First-principles data

At the r2SCAN+rVV10 level, a C atom (bonded to 3 H and C; one of 2 alike) of intact adsorbed iPrOH on monoclinic HfO₂ (-111) surface after fluorination (18.3 × 10¹⁴ F atoms/cm²) (adsorbate coverage of 0.76 per nm²) (remark: the surface is metastable, as it has a lower form; a bond of the surface opens) shows a bond length C-H of 1.09 Å, a bond length C-C of 1.51 Å and a height above the adsorbate-free surface's top heavy atom of 2.2 Å.

At the r2SCAN level, a Ga atom (neighbours O at 1.79, 1.85 and 1.87 Å; H at 1.65 Å; nearest metal Ga at 2.83 Å; 1.65 Å from the defect) at an O vacancy holding two H (charge +2; as one H on metal and a hydroxyl; the missing O was bonded to 1 In and 2 Ga; nearest metals In at 2.0 Å, Ga at 2.2 Å, Ga at 2.2 Å, Ga at 3.2 Å and In at 3.3 Å) in non-crystalline In-Ga oxide of metal composition In:Ga = 1:1 (remark: such values missed their lab check; a learned potential made the glass; the structure isn't a minimum in HSE06; the sign means little, as η is near 1) shows a quadrupole coupling C_Q of ⁷¹Ga of -24.2 MHz and a field-gradient asymmetry η of 0.99.

At the scalar-relativistic LDA level, an isolated pair of neutral O and Ir atoms (lowest electronic state found, relative to the separate atoms) (remark: not checked against measurements; lacks spin-orbit coupling, which matters here) shows an interaction energy (1.4 Å apart) of -4.352 eV and an interaction energy (1.5 Å apart) of -6.391 eV.

At the HSE06 on r2SCAN geometries level, an interstitial Cu atom in densified a-SiO₂ (net charge +2, Fermi energy at midgap, cell average over ground-state sites) (remark: not checked against measurements; the glass is a bond-switching model) shows a solution energy (against a free Cu atom) of 0.74 eV.

At the HISS level, fluorine substituting for oxygen in amorphous indium gallium zinc oxide (In:Ga:Zn = 1:4:1) (averaged across sites) (remark: a learned potential made the glass; not checked against measurements; some of its traps are shallow in r2SCAN, and may ionise in a larger cell) shows a transition level below conduction band (+1/-1) of -0.19 eV.

According to ωB97X-D3(BJ), gaseous ScCl3(OMe2)⁻ (doublet, anion of: trichloro(dimethyl ether)scandium) has a largest Cl-Sc-O angle of 130 degrees.

According to HSE06 ΔSCF on r2SCAN geometries, an O atom (neighbours Ga at 1.88 Å (which has 3 O), Ga at 1.93 Å (5 O), Ga at 1.98 Å (5 O), Ga at 2.27 Å (5 O); 2.89 Å from the defect) at interstitial H (charge -1; as H on metal; nearest metals Ga at 1.5 Å, Ga at 2.9 Å, Ga at 2.9 Å, Ga at 3.0 Å and Ga at 3.0 Å) in amorphous Ga₂O₃ (remark: not checked against measurements; a learned potential made the glass; usually not the lowest form at this charge; includes a lasting rearrangement of the glass; without the cell's charged background, about 0.2 eV higher per unit of positive charge) has a core-level O 1s binding-energy shift (relative to its element's mean in the defect-free film) of 0.60 eV.

According to LDA on PBEsol geometries, antisite disorder in IrSi (Pnma) (long-range order parameter 0.50, where 1 is ordered and 0 random) (remark: the lattice partly rebuilt itself on relaxing; a cell changed shape, which a film might not allow; not fully relaxed) has a density of states at the Fermi level of 0.36 states/(eV atom) and an energy above the perfect crystal of 0.324 eV/atom.

According to PBEsol, the symmetric Σ17 (410) [001] tilt boundary in body-centered cubic tungsten (remark: not checked against measurements) has a work of separation of 5.78 J/m².

At the ωB97M-V without VV10//ωB97X-D3(BJ) level, gaseous PtCl2(CO)2 (name: dicarbonyldichloroplatinum) (remark: not checked against measurements) shows a mean static electronic polarizability of 13.9 Å³.

According to r2SCAN ΔSCF, a Zn atom (with a share of the trapped electrons; neighbours O at 1.97, 2.04 and 2.07 Å; nearest metal Zn at 2.50 Å; 3.55 Å from the defect) at interstitial H (charge -1; as a hydroxyl; nearest metals Ga at 2.3 Å, Zn at 2.4 Å, Zn at 2.5 Å, Zn at 2.6 Å and Zn at 2.6 Å) in amorphous 1:3:6 indium-gallium-zinc oxide (remark: not checked against measurements; a learned potential made the glass; metals trap two of the electrons, and in HSE06 such forms are almost never as stable as charge +1; includes a lasting rearrangement of the glass; without the cell's charged background, about 0.2 eV higher per unit of positive charge) has a core-level Zn 2p binding-energy shift (relative to its element's mean in the defect-free film) of -0.08 eV.

According to rev-vdW-DF2, the reaction Ni(CH2CHCH2)2* → Ni(CH2CHCH2)* + CH2CHCH2* on Ni/Si-terminated NiSi(111) (remark: this method puts whole depositions too far uphill) has a reaction energy (each species adsorbed separately) of -1.67 eV.

At the rev-vdW-DF2 level, Al(iPr-amd)I adsorbed on Al/Co-terminated CoAl(110) (iPr-amd: N,N'-diisopropylacetamidinate) (remark: a bond is so stretched that an adsorbate may be little more than its pieces; some starts fell apart, so it may be short-lived) shows a shortest bond from adsorbate Al to surface Co of 2.28 Å, a shortest bond from adsorbate Al to surface Al of 2.86 Å, a shortest bond from adsorbate I to surface Co of 2.60 Å, a shortest bond from adsorbate I to surface Al of 3.02 Å, a Al-C bond length within the adsorbate of 2.35 Å and a longest C-C bond length within the adsorbate of 1.53 Å.

According to r2SCAN-D4/SMD//B3LYP-D4, the aqueous cleavage of the Si-O bond of Si(OH)2-O in the ring Si(OH)2O(SiH2O)3 (a cluster model of SiO2) by water (helped by H3PO4) (3 added explicit waters, c(etchant) = 1 mol/L, along the associative path) (remark: this method missed its lab check; the change with temperature is unreliable) has a log10 of the Eyring rate per bond in s⁻¹ (80 °C, 1 mol/L of etchant) of -1.8 and a log10 of the Eyring rate per bond in s⁻¹ (160 °C, 1 mol/L of etchant) of -1.4.

According to optB88-vdW//rev-vdW-DF2, CH3CH2CH2CH adsorbed on Co(0001) (remark: the same calculation in rev-vdW-DF2 missed its lab check) has a formation energy (against CH4(g) and H2(g)) of 2.49 eV.

According to LDA, rock-salt Al₀.₈₃Sc₀.₁₇N doped with 4.17 at.% La (cation basis) (zero external stress, random alloy modelled by one Al₃₈Sc₈La₂N₄₈ SQS) (remark: not checked against measurements) has a lattice constant a of 4.176 Å.

According to r2SCAN-D4//ωB97X-D3(BJ), the gas-phase dissociative electron attachment e⁻ + GaMe2Br → GaMeBr + CH3⁻ (remark: not checked against measurements) has a thermochemical threshold energy at 0 K of 3.04 eV.

At the ωB97M-V//ωB97X-D3(BJ) level, the gas-phase dissociative electron attachment e⁻ + Ru(C2Me2)(CO)3 → Ru(C2Me2)(CO)2⁻ + CO (C2Me2: 2-butyne) (remark: not checked against measurements) shows a thermochemical threshold energy at 0 K of 0.05 eV.

According to r2SCAN + transition-state theory, interstitial H in amorphous Ga-Zn oxide (Ga:Zn = 5:1) (174-atom sample no. 4) (remark: a learned potential made the glass; the activation energy is too high, to judge by measurements) has an activation energy of the defect's diffusivity (charge +1, 100 to 400 °C) of 1.54 eV and a log10 of the diffusivity's Arrhenius prefactor in cm²/s (charge +1, 100 to 400 °C) of -0.7.

At the harmonic transition-state theory on RPBE//rev-vdW-DF2 level, the reaction Mo(PhEt)* → Mo* + PhEt* on Mo(110) (PhEt: ethylbenzene) shows a log10 of the forward rate constant in s⁻¹ (200 °C) of 8.0, a log10 of the forward rate constant in s⁻¹ (300 °C) of 8.8, a log10 of the forward rate constant in s⁻¹ (400 °C) of 9.5 and a log10 of the backward rate constant in s⁻¹ (300 °C, per site at unit coverages) of 7.4.

According to r2SCAN-D4//ωB97X-D3(BJ), gaseous IrFCl2 (name: dichlorofluoroiridium) (remark: not checked against measurements; a ground state's spin is unsure) has an adiabatic ionization energy of 9.55 eV.

According to HSE06 on r2SCAN geometries, an O atom (bonded to 1 In, 1 Ga and 1 Zn; 2.85 Å from the defect) at an O vacancy holding one H (charge +1; as H on metal; the missing O was bonded to 1 In, 1 Ga and 1 Zn; nearest metals In at 1.7 Å, Ga at 2.1 Å, Zn at 2.2 Å, Zn at 2.8 Å and Ga at 3.0 Å) in amorphous InGaZnO4 (cooled at 3 K/ps) (remark: such values missed their lab check; a learned potential made the glass) has a quadrupole coupling C_Q of ¹⁷O of 3.29 MHz.

At the optB86b-vdW on r2SCAN geometries level, Cu on Ir's site in Ir (Fm-3m) (remark: not checked against measurements) shows a solution energy (against bulk Cu) of 0.44 eV.

At the r2SCAN level, an O atom (bonded to 1 In and 2 Ga; 3.14 Å from the defect) at an O vacancy (charge 0; the missing O was bonded to 4 Ga; nearest metals Ga at 1.8 Å, Ga at 2.1 Å, Ga at 2.3 Å, Ga at 2.3 Å and Ga at 3.2 Å) in non-crystalline In-Ga oxide of metal composition In:Ga = 1:2 (remark: not checked against measurements; a learned potential made the glass; with the core hole its sign may differ) shows an initial-state O 1s binding-energy shift (relative to its element's mean in the defect-free film) of 0.72 eV and an initial-state O 1s binding-energy shift (relative to the same atom without the defect) of 0.10 eV.

According to r2SCAN + Boltzmann transport with a constant mean free path, trigonal Ta₂N (P-3m1, trigonal) (structure optimized with r2SCAN) (remark: not checked against measurements) has a transverse orbital magnetoresistance Δρ/ρ (averaged over three axes, with field times mean free path at 100 T nm) of 1.5 %, a transverse orbital magnetoresistance Δρ/ρ (averaged over three axes, with field times mean free path at 1000 T nm) of 32 %, a longitudinal orbital magnetoresistance Δρ/ρ (averaged over three axes, with field times mean free path at 100 T nm) of 0.66 % and a longitudinal orbital magnetoresistance Δρ/ρ (averaged over three axes, with field times mean free path at 1000 T nm) of 15 %.

At the r2SCAN+rVV10 level, SiH₃ on O-precovered Ru(0001) (quarter monolayer, hcp hollows, 2×2 periodicity) (coverage 0.99 per nm², reacted: split into SiH2 (on O and Ru) and H (on Ru), 1 Si-H bond opened) (remark: not checked against measurements; other products may be lower) shows a reactive adsorption energy from the gas (negative if exothermic) of -4.13 eV.

At the HSE06-D3(BJ)//r2SCAN+rVV10 level, the reaction Mo(cht)(CO)3 → Mo(cht)(CO)2* + CO (Mo(cht)(CO)3 = tricarbonyl(cycloheptatriene)molybdenum) on amorphous SiO2 with 4.1 OH per nm² (1.45 nm² cell) (remark: not checked against measurements; one patch of a glass that a learned potential made; the slab has a lower form) shows a reaction energy (from the separated reactants to the adsorbed products) of 0.43 eV, a reaction energy (from the separated reactants to the separated products) of 0.58 eV and a desorption energy of the gaseous product of 0.15 eV.

According to rev-vdW-DF2, Ni(acac)2 adsorbed on Al/Ni-terminated NiAl(110) precovered with 1.2 acac per nm² (1.64 nm² cell, acac: acetylacetonate) has a shortest bond from adsorbate Ni to surface Ni of 2.57 Å, a shortest bond from adsorbate Ni to surface Al of 2.67 Å, a shortest bond from adsorbate O to surface Al of 1.88 Å, a longest C-C bond length within the adsorbate of 1.51 Å, a longest Ni-O bond length within the adsorbate of 2.05 Å and a longest C-O bond length within the adsorbate of 1.32 Å.

According to optB88-vdW//rev-vdW-DF2, the reaction cyclo[CH(SiH)CHCHCHCH]* → (Cp)* + SiH* on Si-terminated PtSi(011) (axes b < a < c) (remark: the same calculation in rev-vdW-DF2 missed its lab check) has an activation barrier from the adsorbed reactant of 0.78 eV.

At the r2SCAN+rVV10 level, a shorted capacitor of wurtzite AlN (0001) between Ru(0001) electrodes (10 cation planes thick, hcp Ru strained to fit the film, abrupt single-domain model, planes counted from the interface that the polarization points away from) (remark: not checked against measurements) shows a density of states at the Fermi level in cation plane 7 of 2.4e-05 per eV per cation, a density of states at the Fermi level in cation plane 8 of 0.00035 per eV per cation, a density of states at the Fermi level in cation plane 9 of 0.0034 per eV per cation and a density of states at the Fermi level in cation plane 10 of 0.0098 per eV per cation.

According to PBEsol, wurtzite GaN with Sr on 16.7% of the cation sites and Ge on 16.7% of the cation sites (stress-free, one quasi-random Ga32Sr8Ge8N48 cell) (remark: not checked against measurements; linear only in small fields) has a static permittivity perpendicular to c (at fixed strain) of 12.43 and a static permittivity along c (at fixed strain) of 15.75.

According to r2SCAN, an O atom (neighbours Ga at 1.88 Å (which has 4 O), Ga at 1.91 Å (4 O), Ga at 1.93 Å (3 O); 2.57 Å from the defect) at an O vacancy (charge +1; the missing O was bonded to 2 Ga and 1 Zn; nearest metals Zn at 1.9 Å, Ga at 1.9 Å, Ga at 2.5 Å, Ga at 3.1 Å and Ga at 3.2 Å) in non-crystalline Ga-Zn oxide of metal composition Ga:Zn = 2:1 (remark: a learned potential made the glass; this form is never the stable one in HSE06) has a net s spin on the atom (in its PAW sphere) of 0.013 electrons and a net p spin on the atom (in its PAW sphere) of 0.065 electrons.